We ran HISS on a regular Si-Si bond with added OH near the interface of nitrided SiO2 on Si(001) (1.2 Å deep in Si, measured from interface 1) (remark: one site in one model; one charge is only metastable; a lower structure may be missing; the same calculation in HSE06 missed its lab check) and found that its energy of the +1/-1 charge transition level above the valence-band maximum of silicon is 1.42 eV.